First-principles data

We ran DFT-r2SCAN on interstitial iodine diffusion in IrSi (space group #62) (I kicks out a host Si in its rest configuration, highest-energy saddle point for 3D diffusion, 4×Ir and 4×Si around I, displaced host Ir and Si) and found that its closest I-Ir contact is 2.44 angstrom, its closest I-Si contact is 2.65 angstrom, its I–vacancy distance (vacancy on the nearest ideal Si site) is 1.12 angstrom and its d(I–nearest vacant Ir site) is 1.3 angstrom.